Formula	Functional	Remark	(0/1-) level relative to the valence band maximum [eV]	(0/1-) level's depth below the conduction band minimum [eV]	Vacuum-aligned ε(0/-1) [eV]
Ge_Sn in free-standing monolayer 1T-SnS2	r2SCAN+rVV10	depends on the cell's size; such values missed their lab check	2.16	-0.20	-4.96